First-principles data

Crystal	Symmetry	Case	Functional	Remark	Result
β-Ga<sub>2</sub>O<sub>3</sub>	C2/m	Ga self-interstitial neighboring Mg substituting for Ga (Ga<sub>i</sub>–Mg<sub>Ga</sub>), 0 charge state, on the gallium site with 6 oxygen neighbors between 1.94 and 2.08 Å	r²SCAN	such values missed their lab check	initial-state chemical shift of the oxygen 1s binding energy for one atom 4.3 Å from the centre of the defect, referenced to the perfect lattice 0.07 eV; initial-state chemical shift of the oxygen 1s binding energy for one atom 5.3 Å from the centre of the defect, referenced to the perfect lattice -0.35 eV
HfZrO<sub>4</sub>	Pc	Y substituting for Hf neighboring F substituting for O (YHf–FO), ferroelectric orthorhombic phase with alternating (001) planes of Hf and Zr, q = 0, at the O site neighboring 2 Hf at 2.04–2.13 Å and 1 Zr at 2.17 Å	r²SCAN	such values missed their lab check	initial-state chemical shift of the oxygen 1s binding energy for one atom 2.3 Å from the centre of the defect, referenced to the perfect lattice -0.20 eV; initial-state chemical shift of the oxygen 1s binding energy for one atom 2.4 Å from the centre of the defect, referenced to the perfect lattice -0.10 eV; initial-state chemical shift of the oxygen 1s binding energy for one atom 2.5 Å from the centre of the defect, referenced to the perfect lattice -0.20 eV; oxygen 1s initial-state core-level shift (CLS) in binding energy with respect to the pristine crystal, for the one atom with the lower value among 2 inequivalent types 2.8 Å from the center of the defect -0.22 eV; initial-state ΔE<sub>B</sub>(O 1s) w.r.t. perfect crystal (one atom at r = 2.8 Å from defect center, higher-valued of 2 site types at this r) 0.07 eV; initial-state chemical shift of the oxygen 1s binding energy for one atom 3.0 Å from the centre of the defect, referenced to the perfect lattice -0.26 eV
monoclinic ZrO<sub>2</sub>	-	Ga substituting for Zr neighboring Al substituting for Zr (GaZr–AlZr), q = 0	r²SCAN	such values missed their lab check	initial-state ΔE<sub>B</sub>(O 1s), defective minus perfect crystal, for a single atom 3.0 Å from the defect centre (highest signed value of 3 site types there) 0.32 eV; initial-state chemical shift of the oxygen 1s binding energy for one atom 3.1 Å from the centre of the defect, referenced to the perfect lattice -0.48 eV; oxygen 1s initial-state core-level shift (CLS) in binding energy with respect to the pristine crystal, for the one atom with the lower value among 2 inequivalent types 3.2 Å from the center of the defect -0.27 eV; initial-state ΔE<sub>B</sub>(O 1s) w.r.t. perfect crystal (one atom at r = 3.2 Å from defect center, higher-valued of 2 site types at this r) -0.14 eV; initial-state chemical shift of the oxygen 1s binding energy for one atom 3.8 Å from the centre of the defect, referenced to the perfect lattice 0.20 eV; initial-state chemical shift of the oxygen 1s binding energy for one atom 3.9 Å from the centre of the defect, referenced to the perfect lattice -0.04 eV
cubic Sc<sub>2</sub>O<sub>3</sub>	-	H at an interstitial site neighboring Al substituting for Sc (H<sub>i</sub>–Al<sub>Sc</sub>), charge state +1, at the Sc site with 6 O neighbors at 2.12 Å	r²SCAN	such values missed their lab check	initial-state chemical shift of the oxygen 1s binding energy for one atom 3.0 Å from the centre of the defect, referenced to the perfect lattice 0.14 eV; initial-state chemical shift of the oxygen 1s binding energy for one atom 3.2 Å from the centre of the defect, referenced to the perfect lattice 0.31 eV; initial-state chemical shift of the oxygen 1s binding energy for one atom 3.7 Å from the centre of the defect, referenced to the perfect lattice 0.34 eV; initial-state chemical shift of the oxygen 1s binding energy for one atom 3.8 Å from the centre of the defect, referenced to the perfect lattice 0.37 eV; initial-state chemical shift of the oxygen 1s binding energy for one atom 4.3 Å from the centre of the defect, referenced to the perfect lattice 0.32 eV; initial-state chemical shift of the oxygen 1s binding energy for one atom 4.7 Å from the centre of the defect, referenced to the perfect lattice 0.34 eV